Simulation summary

With HSE06, we obtain for a (11-20)-oriented surface of rhombohedral barium gold nitride Ba2AuN (R-3m, no. 166) (6.0 Å film) an ionization potential (IP) of 3.2 eV.

Calculations on a (1 1 0)-oriented surface of tetragonal ordered Hg0.5Zn0.5O (I-42d, no. 122) (7.0 Å film) with PBEsol yield an ionization potential (IP) of 6.1 eV.

Calculations on a (1 0 0)-oriented surface of tetragonal ordered Cs0.5Li0.5Cl (P4/nmm, no. 129) (12.1 Å film) with PBEsol yield an ionization potential (IP) of 6.2 eV.

Calculations on a two-dimensional structure of monoclinic hafnium tin sulfide HfSnS4 (P21/m, no. 11) (2 layers) with HSE06+D3 yield an ionization potential (IP) of 7.2 eV.

Calculations on a (1 0 0)-oriented surface of tetragonal Cs2RhF4Cl2 (I4/mmm, no. 139) (3.5 Å film) with r2SCAN yield an ionization potential (IP) of 6.4 eV.

With HSE06, we obtain for the (11-20) surface of AlB3N4 (R3m) (4.0 Å film) an ionization potential (IP) of 6.1 eV.

Calculations on the (11-20) surface of SnGe4Se4Te (R3m) (8.0 Å film) with r2SCAN yield an ionization potential (IP) of 5.1 eV.

Calculations on a (110) thin film of barium gold phosphide Ba2AuP (about 8 Å thick (on the ordered crystal's own axes)) with PBEsol yield an ionization potential (IP) of 3.0 eV.